Simulation summary

Formula; System; Method; Remark; Result
abstraction reaction Si(CH3)4 + OH → Si(CH2)(CH3)3 + H2O in the gas phase; -; ωB97M-V//ωB97X-D3(BJ); -; "Eckart tunnelling factor κ at 100 °C for the highest TS 1.1; Eckart tunnelling factor κ at 200 °C for the highest TS 1.1; Eckart tunnelling factor κ at 300 °C for the highest TS 1.1; Eckart tunnelling factor κ at 400 °C for the highest TS 1"
tetragonal P42/nmc Hf0.5Zr0.5O2; -1% biaxial strain relative to the polar phase's (001) plane, lowest-energy orientation for this phase, one Hf16Zr16O64 SQS cell; r2SCAN+rVV10; -; "theoretical density 8.406 g/cm³; effective frequency of the polar lattice vibrations 196 cm-1"
the reaction MoO(PhEt)* → Mo(PhEt)* + O* on Mo(110); PhEt: ethylbenzene; RPBE//rev-vdW-DF2; the saddle has no imaginary mode on a rigid slab; reaction barrier measured from the adsorbed reactant 0.60 eV
gaseous FeCpMe(CO); name: carbonyl(cyclopentadienyl)(methyl)iron; r2SCAN-D4//ωB97X-D3(BJ); the singlet is spin-contaminated, so the true gap is probably about twice this; electronic energy difference (singlet minus triplet) 0.25 eV
gas-phase ion-pair formation e⁻ + AsH2(OSiMe3) → AsH2⁻ + OSiMe3⁺ (rearranged) + e⁻; -; PBE0-D3(BJ)//ωB97X-D3(BJ); not checked against measurements; 0 K thermochemical limit for the reaction 8.17 eV
amorphous SiO2 with 4.1 OH per nm²; "HfCl4 adsorbed on a full inhibitor layer of 1,2,4-triazole (bound by triazole + OH* → C2H2N3* + H2O; 3.4 per nm²), 1.45 nm² cell, gas at 10 Pa"; transition-state theory on rev-vdW-DF2//r2SCAN+rVV10; "not checked against measurements; one patch of a glass that a learned potential made; the slab has a lower form; with estimated vibrations"; lg θeq for molecular adsorption at 250 °C, with no reactions considered -0.9
pseudomorphic Ni on Nb(110); 1 monolayer; r2SCAN+rVV10; -; "E_vac − EF 4.20 eV; shortest adlayer–Nb(substrate) interatomic distance, first adlayer 2.46 Å; mean Bader charge per first-layer atom -0.43 e; layer-resolved Hirshfeld spin moment per atom of the top layer, absolute value 0.00 μ_B; d-band center of the topmost atomic layer (EF = 0) -1.24 eV"
Al-substituting Zn at the [001] symmetric tilt Σ5 (310) grain boundary in CsCl-type NiAl; Γ = 1/0.78 atoms/nm²; DFT-r2SCAN; not checked against measurements; energy change on moving the solute from a substitutional site in bulk NiAl to the most stable segregation site -0.33 eV